Simulation summary

compound & case & functional & remark & result \\
\hline
bare (100) face of TiN & surface Ti atom (bonded to 5 N, and to F of the adsorbate; level with the adsorbate-free surface's top heavy atom; Ti-N 2.08 to 2.18 Å, Ti-adsorbate F 2.07 Å; one of 2 alike) beside intact adsorbed WF6, surface coverage 0.86 nm⁻² & PBEsol ΔSCF on r2SCAN+rVV10 geometries & its lab check passed, but had no case like this; its calibration, in a metal, may not carry over & core-level Ti 2p3/2 binding energy (from the Fermi level, calibrated to one measured line) 454.84 eV \\
amorphous HfO$_2$ sandwiched between TiN(001) electrodes with 5.2 additional O atoms/nm² & Ti atom (bonded to 1 O at 1.80 Å and 5 N at 2.09 to 2.24 Å; bonded to the added O; in the electrode's outer plane) at interstitial O (1.8 Å into the amorphous HfO2 from the electrode's outer plane) in a stack & r2SCAN ΔSCF & atoms' shifts narrowly missed their lab check; one small model of the interface; the stack has a lower, rebuilt form; includes a wider rearrangement of the stack; atoms move off their sites & core-level Ti 2p3/2 binding energy (from the Fermi level, calibrated to one measured line) 455.99 eV; core-level Ti 2p binding-energy shift (relative to the mean line inside the electrode without the defect) 0.94 eV \\
clean (001)-oriented C54 TiSi$_2$ surface & surface Ti atom (bonded to 8 Si, and to Cl of the adsorbate; 0.1 Å above the adsorbate-free surface's top heavy atom) beside reacted ClF3 (split into Cl (on Ti) and 3 × F (on Ti)), surface coverage 0.64 nm⁻² & PBEsol ΔSCF on r2SCAN+rVV10 geometries & its lab check passed, but had no case like this; the thin slab distorts; the surface is metastable, as it has a lower form; its calibration, in a metal, may not carry over; other products may be lower & core-level Ti 2p3/2 binding energy (from the Fermi level, calibrated to one measured line) 454.25 eV \\
pristine rutile TiO$_2$(110) & surface Ti atom (bonded to 5 O, and to N of the adsorbate; 0.9 Å below the adsorbate-free surface's top heavy atom) beside the adsorbed product of the step SiMe3(NMe2) → SiMe3* + NMe2*, surface coverage 0.87 nm⁻² & PBEsol ΔSCF on r2SCAN+rVV10 geometries & its lab check passed, but had no case like this; its calibration, in a metal, may not carry over; the product may have lower forms; less sure for a transition metal in a compound & core-level Ti 2p3/2 binding energy (from the vacuum level of the adsorbate-free surface, calibrated to one measured line) 462.81 eV \\
TiN(001)/a-ZrO$_2$/TiN(001) stack & Ti atom (bonded to 5 N at 2.08 to 2.13 Å and 1 O at 2.13 Å; in the electrode's outer plane) in a stack & r2SCAN ΔSCF & atoms' shifts narrowly missed their lab check; one small model of the interface; the stack has a lower, rebuilt form & core-level Ti 2p3/2 binding energy (from the Fermi level, calibrated to one measured line) 455.39 eV; core-level Ti 2p binding-energy shift (relative to the mean line inside the electrode) 0.26 eV \\
gaseous bis(cyclopentadienyl)dimethyltitanium (TiCp2Me2) & Ti atom (bonded to 12 C), single molecule in vacuum & HSE06 ΔSCF on r2SCAN+rVV10 geometries & its calibration, in a metal, may not carry over; less sure for a transition metal in a compound & core-level Ti 2p3/2 binding energy (from the vacuum level, calibrated to one measured line) 460.70 eV \\
gaseous dichlorobis(cyclopentadienyl)titanium (TiCp2Cl2) & Ti atom (bonded to 2 Cl and 10 C), single molecule in vacuum & r2SCAN ΔSCF on r2SCAN+rVV10 geometries & its calibration, in a metal, may not carry over; less sure for a transition metal in a compound & core-level Ti 2p3/2 binding energy (from the vacuum level, calibrated to one measured line) 462.41 eV \\
a-HfO$_2$/a-SiO$_2$ MIM structure (TiN(001) electrodes, added O dose of 1.7 × 10¹⁴ atoms/cm²) & Ti atom (bonded to 6 N at 1.88 to 2.41 Å; bonded to the added N; 0.3 Å outside the electrode's outer plane against the amorphous HfO2) at interstitial N (2.1 Å into the amorphous HfO2 from the electrode's outer plane) in a stack & r2SCAN ΔSCF & atoms' shifts narrowly missed their lab check; one small model of the interface; includes a wider rearrangement of the stack & core-level Ti 2p3/2 binding energy (from the Fermi level, calibrated to one measured line) 455.82 eV; core-level Ti 2p binding-energy shift (relative to the mean line inside the electrode without the defect) 0.69 eV \\
Ti$_3$AlC(001)/a-HfO$_2$/Ti$_3$AlC(001) stack & Ti atom (bonded to 1 C at 2.06 Å, 1 O at 2.42 Å, 2 Al at 2.65 to 2.85 Å and 1 Hf at 2.84 Å; in the electrode's outer plane) in a stack & PBEsol ΔSCF on r2SCAN geometries & atoms' shifts narrowly missed their lab check; one small model of the interface; the stack's own moments are left out & core-level Ti 2p3/2 binding energy (from the Fermi level, calibrated to one measured line) 454.42 eV; core-level Ti 2p binding-energy shift (relative to the mean line inside the electrode) -0.20 eV; initial-state part of the Ti 2p shift (relative to the mean line inside the electrode) -0.12 eV; final-state (screening) part of the Ti 2p shift (relative to the mean line inside the electrode) -0.08 eV \\